Simulation summary

Calculations on CuBiH4 (Cmmm) (at 3 GPa) with PBE+D3(BJ) (remark: doubtful) yield a unit-cell edge length b of 6.540 Å, a cell parameter along the c axis of 3.128 Å, an average nearest-neighbor distance of 1.764 Å, a distance from hydrogen to the closest atom in its first coordination shell of 1.615 Å and a volume strain ε_V of -5.904 %.